Simulation summary

LDA gives Hf2GeN [P6_3/mmc, No. 194] a density of states N(E) averaged over approximately E_F ± 0.2 eV of 0.344 states/eV per atom.

PBEsol gives TaMoN [P4/nmm] a density of states N(E) averaged over approximately E_F ± 0.2 eV of 0.263 states/eV per atom, a Drude plasma energy ħω_p averaged over directions of 5.690 eV, a ħω_p,ab of 6.770 eV, a free-carrier plasma energy in the c direction of 2.338 eV, a mean ρ_0 × λ over crystal directions of 12.53 10⁻¹⁶ Ω m² and a resistivity–mean free path product in the basal plane of 8.948 10⁻¹⁶ Ω m².

HISS gives Hf2Se [P63/mmc] a density of states N(E) averaged over approximately E_F ± 0.2 eV of 0.308 states/eV per atom.

HSE06 predicts that intermetallic Ti3Mo2 [I4/mmm, No. 139] has a density of states N(E) averaged over approximately E_F ± 0.2 eV of 0.891 states/eV per atom.